Simulation summary

formula  symmetry  system  functional  remark  result
otherwise hydrogen-terminated Si(001) 2x1 surface  -  reaction Si3H8(g) → Si2H5* + SiH3* (dissociative adsorption) at neighbouring atoms of two dimers in one row (bare Ge and bare Ge), 2.36 nm² supercell  rev-vdW-DF2//r²SCAN+rVV10  r2SCAN+rVV10 missed its lab check on barriers  E_a (relative to the adsorbed state) 0.31 eV; saddle-point energy relative to the separated reactants -0.38 eV; reverse reaction barrier 1.89 eV; overall kinetic barrier (largest cumulative energy climb between any state and a later one) 0.31 eV
diamond cubic Si  Fd-3m  interstitial Ta, net spin 2 μB at charge +1 and 1 μB at charge 0  DD-r²SCAN  the spin is unsure; from an extrapolated curve; such barriers missed their lab check, and real ones can be far lower  classical barrier to electron trapping by the defect in charge state +1, from configuration-coordinate curves 0.82 eV; ΔE_b for hole capture, q = 0 (classical, from potential energy curves along the configuration coordinate) 1.00 eV
loss of one O atom from adsorbed MoOCl4 to the Mo(110) surface, leaving MoCl4* and O*, at a chlorine precoverage of 8.0 atoms per nm²  -  supercell area of 1.12 nm²  r²SCAN+rVV10//rev-vdW-DF2  the same calculation in rev-vdW-DF2 missed its lab check on clean surfaces' barriers; the layer rearranges into a higher form than its reference, and a lower one may exist; an adsorbed state may be short-lived  intrinsic activation energy of the surface step, from the adsorbed reactant 0.42 eV
α-quartz silica  P3221  F at the O position adjacent to a Si vacancy, charge -1, C1 symmetry, atom: the defect's F, with 1 Si as neighbours  DFT (r2SCAN)  -  Einstein frequency along the stiffest axis (all other atoms fixed) 747 cm^-1; Einstein wavenumber along the intermediate principal axis (all other atoms fixed) 220 cm^-1; lowest principal Einstein frequency of the atom with the rest of the lattice held fixed 215 cm^-1
zinc-blende boron phosphide  -  Mo at the B position, charge state -1, free-carrier scattering neglected, defect concentration 1 × 10²⁰ cm⁻³  r²SCAN + T-matrix and Boltzmann transport  this method missed its lab check on dopants that give free carriers  κ_L (300 K, defect mass perturbation only) 149 W/mK; κ_L (300 K, defect IFC perturbation only) 231 W/mK
(0001) face of beta-Si3N4 bearing 6.0 NH2 and 6.0 NH species per square nanometre  -  F atom (bonded to B; one of 3 alike) of intact adsorbed BF3, adsorption density 0.67 nm⁻²  PBEsol ΔSCF on r²SCAN+rVV10 geometries  not checked against measurements  F 1s core-level shift with respect to B-bound F in gaseous BF3 -5.05 eV
a Si dangling bond (backed by three O) with added F near the interface of SiO2 on Si(001) (model 3)  -  3.6 Å into the amorphous SiO2 from interface 2  hybrid DFT (HSE06)  one site in one model  total spin magnetisation in charge state 0 0.00 Bohr magnetons; nearest-neighbour distance of the F atom (F–Si), q = 0 1.576 Å; IAO-based partial atomic charge on F at total charge 0 -0.55 e
gas-phase dissociation n-Si4H10⁻ → SiH3SiH2SiH2⁻ + SiH3  -  parent molecule: tetrasilane  ωB97M-V//ωB97X-D3(BJ)  not checked against measurements  fragmentation energy at 0 K 1.26 eV
O-deficient, Lu-doped monoclinic Hf0.5Zr0.5O2 (P21/c), 12.5% of cation sites holding Lu and 3.12% of O sites empty for charge neutrality  -  zero pressure, one Hf14Zr14Lu4O62 SQS  r²SCAN+rVV10  not checked against measurements  bulk modulus (Voigt–Reuss–Hill average) 197 GPa; polycrystalline shear modulus in the Hill approximation 90 GPa
ClF adsorbate on the clean (111) surface of copper  -  coverage 1.14 per nm², reacted: split into F (on Cu) and Cl (on Cu), 1 Cl-F bond opened  r²SCAN+rVV10  this method missed its lab check  reaction energy for chemisorption from the gas, with reaction at the surface (negative = exothermic) -4.93 eV
amorphous InGaZnO4  -  O atom (bonded to 1 In, 2 Ga and 1 Zn; 3.36 Å from the defect) at an O vacancy holding one H (charge +1; as H on metal; the missing O was bonded to 1 In, 1 Ga and 2 Zn; nearest metals Ga at 2.0 Å, Zn at 2.2 Å, Zn at 2.4 Å, In at 3.0 Å and Ga at 3.1 Å)  DFT (r2SCAN)  not checked against measurements; a learned potential made the glass; without the cell's charged background, about 0.2 eV higher per unit of positive charge; with the core hole its sign may differ  O 1s binding energy shift in the initial-state approximation, relative to the O mean in the pristine film 0.96 eV; initial-state contribution to the O 1s binding energy shift, referenced to the same atom with no defect present 0.51 eV
gaseous B(NMe2)  -  -  PBE0-D3(BJ)  -  permanent dipole moment 4.16 D; energy of the highest occupied molecular orbital -6.12 eV; theoretical H-L gap 5.12 eV; ZPVE 220.0 kJ/mol; S°_298 289 J/(mol K); harmonic IR peak position of the most intense band 1574 cm^-1